Calculated properties

With G0W0 with spin-orbit coupling, we obtain for Ga$_5$P$_3$Te$_3$ in #8 a theoretical band gap of 1.26 eV. Calculations on Y$_3$Cu$_3$Sb$_4$ in #220 with r²SCAN yield a shear modulus G of 54 GPa and an E of 134 GPa.